Simulation summary

(010)-oriented FeNiB2 surface in P21/m, no. 11, 7.5 Å film by PBEsol (remark: doubtful) -> EA 5.29 eV
(11-20)-oriented NaTaO3 surface in R3c, no. 161, 8.2 Å film by PBEsol -> EA 3.65 eV